compound	case	functional	remark	result
amorphous SiO2 with 4.1 OH/nm²	reaction O-H* + Ru(acac)2(CO)2 → O-Ru(acac)(CO)2* + Hacac (Ru(acac)2(CO)2 = bis(acetylacetonato)dicarbonylruthenium) at a full inhibitor layer of (dimethylamino)trimethylsilane (bound by SiMe3(NMe2) + H* → SiC3H9* + C2H7N; 2.8 per nm²), in-plane cell area 1.45 nm²	rev-vdW-DF2//r²SCAN+rVV10	not checked against measurements; from a constrained structure, not a true saddle; one patch of a glass that a learned potential made; the slab has a lower form	energy of the transition state with respect to the separated reactants 3.52 eV; activation barrier from the adsorbed state 4.26 eV; ΔE_TS, inhibited minus uninhibited surface, each at its best site 3.65 eV
W (110), bare	reaction HfCl4 → HfCl3* + Cl* at a full inhibitor layer of 1,2-ethanedithiol (bound by ethanedithiol → C2H4* + 2 S* + H2; 2.0 per nm²), less one molecule per cell,, in-plane cell area 1.48 nm²	rev-vdW-DF2//r²SCAN+rVV10	not checked against measurements; from a constrained structure, not a true saddle; the inhibitors move aside, over an unknown barrier	energy of the transition state with respect to the separated reactants -1.76 eV; activation barrier from the adsorbed state 0.19 eV; ΔE_TS, inhibited minus uninhibited surface, each at its best site 0.85 eV
clean TiN(100) surface	reaction TiCl4 → TiCl3* + Cl* at a full inhibitor layer of bis(dimethylamino)dimethylsilane (bound by SiMe2(NMe2)2 → SiC4H12N* + C2H6N*; 1.1 per nm²), in-plane cell area 1.78 nm²	rev-vdW-DF2//r²SCAN+rVV10	not checked against measurements	energy of the transition state with respect to the separated reactants -2.24 eV; activation barrier from the adsorbed state 0.28 eV; ΔE_TS, inhibited minus uninhibited surface, each at its best site 0.38 eV; final-state energy with products adsorbed, relative to reactants at infinite separation -2.65 eV
amorphous Si3N4 with surface densities of 4.3 NH2 and 4.3 NH per nm²	reaction RuO4 → RuO4* (in which the surface's Si-N bond parts) at a full inhibitor layer of octylphosphonic acid (bound by OctPO3H2 + NH2* → PC8H18O3* + NH3; 4.3 per nm²), in-plane cell area 1.16 nm²	r²SCAN+rVV10	not checked against measurements; from a constrained structure, not a true saddle; its edge-sharing tetrahedra may be unusually reactive; one patch of a glass that a learned potential made; the slab has a lower form	energy of the transition state with respect to the separated reactants 4.82 eV; activation barrier from the adsorbed state 5.29 eV; ΔE_TS, inhibited minus uninhibited surface, each at its best site 4.42 eV
amorphous Al2O3 with 7.2 OH/nm²	reaction Ru(tmm)(CO)3 → Ru(tmm)(CO)2* + CO (Ru(tmm)(CO)3 = tricarbonyl(trimethylenemethane)ruthenium) at a full inhibitor layer of bis(dimethylamino)dimethylsilane (bound by SiMe2(NMe2)2 + H* → SiC4H12N* + C2H7N; 1.8 per nm²), in-plane cell area 1.11 nm²	ωB97M-V//r²SCAN+rVV10	not checked against measurements; from a constrained structure, not a true saddle; one patch of a glass that a learned potential made; the slab has a lower form	energy of the transition state with respect to the separated reactants 1.73 eV; activation barrier from the adsorbed state 2.33 eV; ΔE_TS, inhibited minus uninhibited surface, each at its best site 1.03 eV
Cu (111), bare	reaction HfCp(NMe2)3 → C11H22HfN3* + H* (by C-H scission; HfCp(NMe2)3 = (cyclopentadienyl)tris(dimethylamido)hafnium) at a full inhibitor layer of pyridine (bound by pyridine → C5H4N* + ½ H2; 4.7 per nm²), less one molecule per cell,, in-plane cell area 1.48 nm²	r²SCAN+rVV10	not checked against measurements	energy of the transition state with respect to the separated reactants 0.66 eV; activation barrier from the adsorbed state 1.58 eV; ΔE_TS, inhibited minus uninhibited surface, each at its best site 1.30 eV
Si36N22C28H54 model of a-SiCN:H at 39 at% H	reaction Si-C + HF → Si-F + H-C of one molecule with one Si-C bond, for one 1.87 Å bond chosen for a low-energy transition state, attacked Si bonded to 4 C, leaving C bonded to 1 H and 3 Si at 85°, 104° and 123° to that bond	r²SCAN on r²SCAN+rVV10 geometries	barely checked against measurements; the glass is a bond-switching model; probably about 0.2 eV too low, to judge by coupled cluster on molecules	transition-state energy relative to the gas-phase molecule and pristine glass 0.67 eV; transition-state energy above the molecule's lowest state beside the bond 1.13 eV
clean Si(001)-(2×1)	reaction BH3(g) → BH2* + H* (dissociative adsorption; BH2 goes to the As atom and H to the Si atom) at the two atoms of one dimer (bare Si and bare As), in-plane supercell area 2.36 nm²	RPBE//r²SCAN+rVV10	r2SCAN+rVV10 missed its lab check on barriers; a barrierless path may exist; a higher saddle may lie on the way; the saddle may be that of another motion	E_TS − E(separated reactants) -0.53 eV
amorphous silicon oxycarbide with 9% C and no H (modelled as Si42C10O64)	reaction Si-O + HCl → Si-Cl + H-O of one molecule with one Si-O bond, at one 1.63 Å bond picked as typical, with the attacked Si bonded to 4 O, and the leaving O to 2 Si at an angle of 134° to the bond	rev-vdW-DF2 on r²SCAN+rVV10 geometries	barely checked against measurements; the glass is a bond-switching model; probably about 0.2 eV too low, to judge by coupled cluster on molecules; the attacked bond doesn't fully break	transition-state energy relative to the gas-phase molecule and pristine glass 1.69 eV; transition-state energy above the molecule's lowest state beside the bond 0.67 eV
amorphous HfO2 with 6.7 OH/nm²	reaction O-H* + HfCp2Me2 → O-Hf(C5H5)2Me* + CH4 (HfCp2Me2 = bis(cyclopentadienyl)dimethylhafnium) at a full inhibitor layer of aniline (bound by aniline + OH* → C6H6N* + H2O; 4.2 per nm²), less one molecule per cell,, in-plane cell area 1.19 nm²	r²SCAN+rVV10	not checked against measurements; one patch of a glass that a learned potential made	energy of the transition state with respect to the separated reactants 1.35 eV; activation barrier from the adsorbed state 2.15 eV; ΔE_TS, inhibited minus uninhibited surface, each at its best site 1.79 eV
bare Mo(110)	reaction Mo(CO)6 → Mo(CO)5* + CO* at a full inhibitor layer of trimethoxy(phenyl)silane (bound by SiPh(OMe)3 → SiC9H13O3* + ½ H2; 1.3 per nm²), less one molecule per cell,, 1.54 nm² cell	optB88-vdW//r²SCAN+rVV10	not checked against measurements; from a constrained structure, not a true saddle	energy of the transition state with respect to the separated reactants -4.66 eV; ΔE_TS, inhibited minus uninhibited surface, each at its best site -0.34 eV
amorphous TiO2 with 4.1 OH/nm²	reaction O-H* + MoO2Cl2 → O-MoO2Cl* + HCl at a full inhibitor layer of aniline (bound by aniline + OH* → C6H6N* + H2O; 2.7 per nm²), less one molecule per cell,, in-plane cell area 1.46 nm²	rev-vdW-DF2//r²SCAN+rVV10	not checked against measurements; one patch of a glass that a learned potential made	energy of the transition state with respect to the separated reactants -0.27 eV; activation barrier from the adsorbed state 0.93 eV; ΔE_TS, inhibited minus uninhibited surface, each at its best site 0.35 eV; final-state energy with products adsorbed, relative to reactants at infinite separation -0.82 eV; ΔE_rxn (separated reactants → separated products) -0.37 eV
hydroxylated monoclinic ZrO2(-111) with 4.5 bridging OH nm⁻²	reaction O-[C4H12NSi]* + MoO2Cl2 → O-MoOCl2(O[C4H12NSi])* at a full inhibitor layer of bis(dimethylamino)dimethylsilane (bound by SiMe2(NMe2)2 + H* → SiC4H12N* + C2H7N; 2.3 per nm²), less one molecule per cell,, in-plane cell area 1.33 nm²	r²SCAN+rVV10	not checked against measurements	energy of the transition state with respect to the separated reactants 0.41 eV; activation barrier from the adsorbed state 3.23 eV
Co (0001), bare	reaction C6H6N* + H2O → aniline + OH* at a full inhibitor layer of aniline (bound by aniline → C6H6N* + ½ H2; 2.0 per nm²), in-plane cell area 1.47 nm²	RPBE//r²SCAN+rVV10	r2SCAN+rVV10 missed its lab check on layers' densities and losses; an unconfirmed saddle; the reference surface isn't in its lowest form; the saddle covers only part of the step; the top comes before the co-reactant splits	energy of the transition state with respect to the separated reactants -0.01 eV
hydrogenated amorphous silicon nitride (SiN:H) with 20% H (modelled as Si44N62H26)	reaction Si-N + NH3 → Si-NH2 + H-N of one molecule with one Si-N bond, lowest found in a search over such bonds	r²SCAN+rVV10	barely checked against measurements; the glass is a bond-switching model; probably about 0.2 eV too low, to judge by coupled cluster on molecules; includes a lasting rearrangement of the glass	transition-state energy relative to the gas-phase molecule and pristine glass 0.16 eV
clean Si(001)-2×1	reaction PH3(g) → PH2* + H* (dissociative adsorption) at neighbouring atoms of two dimers in one row (bare Ge and bare Ge), 2.36 nm² cell	rev-vdW-DF2//r²SCAN+rVV10	r2SCAN+rVV10 missed its lab check on barriers; a higher saddle may lie on the way; the path was followed in a higher electronic state	E_TS − E(separated reactants) -0.06 eV; reverse barrier 0.97 eV